We ran HISS+SOC on ZrTaN3 (Pnma) and found that its calculated band gap is 0.78 eV.

We ran GW (G0W0@r2SCAN) on LaBi2Sc3O9 (Cm) and found that its calculated band gap is 3.20 eV.

We ran DFT-PBEsol on a (001) film of Co3PtNi2 (about 10 Å thick) and found that its calculated band gap is 0.00 eV.

When Pd5Te (100) (Cmmm) (d_slab = 8.1 Å) is calculated with DFT-HSE06, the calculated band gap is 0.00 eV. In experiments on bulk Pd5Te (phase not stated), the band gap is 0 eV (a metal, no gap).

When the (110) surface of FeRh5Ga4 (P4/mmm) (6.3 Å film) is calculated with DFT-r2SCAN, the calculated band gap is 0.00 eV.

When beta-quartz GeO2 (P6_222) is calculated with DFT (LDA), the calculated band gap is 3.55 eV. Experimentally, GeO2 (rutile, P42/mnm) has a band gap of 4.68 eV.

When TlIn3ZrTe4 (P-1) is calculated with DFT-HSE06, the calculated band gap is 0.48 eV.

When the (010) surface of Mg2B (C2/m) (9.4 Å film) is calculated with DFT-PBEsol, the calculated band gap is 0.00 eV.